Simulation summary

| Crystal | Case | Method | Remark | Result |
|---|---|---|---|---|
| monoclinic hafnium(IV) oxide | substitutional Zr impurity at the Hf site neighboring a substitutional Ti impurity at the Hf site (Zr_Hf–Ti_Hf), charge -2, spin 1, about C1 symmetry, nucleus: Ti with 7 O at 2.14 to 2.34 Å, part of the defect and with the most spin | hybrid DFT (HSE06) | - | Voronoi spin population of the atom 1.612 electrons; atomic s spin population ρs (PAW sphere) 0.008 electrons; atomic p spin population ρp (PAW sphere) 0.011 electrons; d-orbital spin population in the atom's PAW sphere 1.513 electrons |
| reaction TiBr4* → TiBr3* + Br* on Al-terminated γ-TiAl(110) precovered with 8.8 CH3 per nm² | 1.37 nm² surface supercell | RPBE//rev-vdW-DF2 | the surface itself rearranges; counts from the reactant's rearranged layer; the top may be too high, as its layer is in a higher form than the reactant's; the search may have missed a lower arrangement of the layer; may include a further rebuilding of the surface; the layer is metastable; only an estimate, as no saddle converged; it binds differently on the clean surface | ΔETS relative to the clean surface (gas-phase reference for both) 2.41 eV |
| bare TiN(100) | reaction WCl5 → WCl4* + Cl* (dissociative adsorption), 1.16 nm² cell | transition-state theory on RPBE//r2SCAN+rVV10 | r2SCAN+rVV10 missed its lab check on barriers; its electronic state is in doubt | log₁₀ of the first-order rate constant for reaction from the adsorbed state, in s⁻¹, at 100 °C 0.1; log₁₀ of the first-order rate constant for reaction from the adsorbed state, in s⁻¹, at 200 °C 2.8; log₁₀ of the first-order rate constant for reaction from the adsorbed state, in s⁻¹, at 300 °C 4.5; log₁₀ of the first-order rate constant for reaction from the adsorbed state, in s⁻¹, at 400 °C 5.8 |
| H2* on Al/Co-terminated CoAl(110) precovered with 3.3 N(CH3)2/nm² | 0.91 nm² surface supercell | optB88-vdW//rev-vdW-DF2 | the same calculation in rev-vdW-DF2 missed its lab check on clean surfaces | binding energy to the surface (negative if bound) -0.12 eV |